DFT results

When La₄NAsSb₂ (space group P2/m) is calculated with r2SCAN, the ⟨dNN⟩ (N site, 6-fold coordination) is 2.871 Å.